First-principles data

a shorted capacitor of polar (Pca21) Hf0.5Zr0.5O2 (001) between W(110) electrodes, 8 cation planes thick, ordered alloy, bcc W strained to fit the film, abrupt single-domain model, polarization counted from cubic fluorite, with 1/6 O removed for each outermost cation at its top interface, polarized away from the top interface
functional: TASK on r2SCAN+rVV10 geometries
remark: not checked against measurements
n-type Schottky barrier shift at the top interface with respect to the stoichiometric case: -0.07 eV